DFT results

Crystal; Case; Method; Remark; Result
gaseous Sb(OEt)2; name: diethoxoantimony; ωB97M-V//ωB97X-D3(BJ); -; "cation relaxation energy (E_relaxed − E_neutral geometry) -0.62 eV; ΔE for anion relaxation from the neutral equilibrium structure -0.32 eV"
gaseous MoCpH(CO); name: carbonyl(cyclopentadienyl)hydridomolybdenum; ωB97M-V//ωB97X-D3(BJ); -; cation relaxation energy (E_relaxed − E_neutral geometry) -0.24 eV
gaseous [InF3]2; name: indium trifluoride dimer; ωB97M-V//ωB97X-D3(BJ); -; "E(cation, rearranged minimum) − E(cation, neutral geometry) -2.19 eV; anion energy at the rearranged equilibrium geometry minus that at the neutral geometry -1.29 eV"
gaseous CoH2; name: cobalt dihydride; ωB97M-V//ωB97X-D3(BJ); lacks the spin-orbit correction; E(cation, rearranged minimum) − E(cation, neutral geometry) -2.93 eV
gaseous PbOCl2; name: dichlorooxolead; ωB97M-V//ωB97X-D3(BJ); -; "cation relaxation energy (E_relaxed − E_neutral geometry) -0.39 eV; ΔE for anion relaxation from the neutral equilibrium structure -1.58 eV"
gaseous Ni(CO)2(PMe3); name: dicarbonyl(trimethylphosphine)nickel; ωB97M-V//ωB97X-D3(BJ); -; "cation relaxation energy (E_relaxed − E_neutral geometry) -0.67 eV; ΔE for anion relaxation from the neutral equilibrium structure -0.14 eV"
gaseous ZrF; name: zirconium monofluoride; ωB97M-V//ωB97X-D3(BJ); a ground state's spin is unsure; "cation relaxation energy (E_relaxed − E_neutral geometry) 0.02 eV; ΔE for anion relaxation from the neutral equilibrium structure -0.06 eV"
gaseous Mn2(CO)10; name: dimanganese decacarbonyl; ωB97M-V//ωB97X-D3(BJ); -; "E(cation, rearranged minimum) − E(cation, neutral geometry) -0.41 eV; ΔE for anion relaxation from the neutral equilibrium structure -0.83 eV"
gaseous ZnMe2(SMe2); name: (dimethyl sulfide)dimethylzinc; ωB97M-V//ωB97X-D3(BJ); -; cation relaxation energy (E_relaxed − E_neutral geometry) -0.95 eV
gaseous GeCl3(StBu); name: (tert-butanethiolato)trichlorogermane; ωB97M-V//ωB97X-D3(BJ); -; "cation relaxation energy (E_relaxed − E_neutral geometry) -0.37 eV; ΔE for anion relaxation from the neutral equilibrium structure -1.27 eV"
gaseous BH2(NEtMe); name: (ethylmethylamino)borane; ωB97M-V//ωB97X-D3(BJ); -; cation relaxation energy (E_relaxed − E_neutral geometry) -0.38 eV
gaseous RuH2(CO)3; name: tricarbonyldihydridoruthenium; ωB97M-V//ωB97X-D3(BJ); -; "E(cation, rearranged minimum) − E(cation, neutral geometry) -1.58 eV; ΔE for anion relaxation from the neutral equilibrium structure -0.19 eV"